First-principles data

We ran r2SCAN+rVV10 on a surface Ir atom (bonded to 9 Ir, and to Cl of the adsorbate; level with the adsorbate-free surface's top heavy atom; one of 5 alike) beside reacted GeCl4 (split into Cl3Ge (on Ir) and Cl (on Ir)) on bare Ir(111) (coverage 0.98 per nm²) (remark: other products may be lower) and found that its shortest Ir–Ir bond length is 2.64 Å, its longest Ir–Ir bond length is 2.80 Å and its d(Ir–Cl_ads) is 2.49 Å.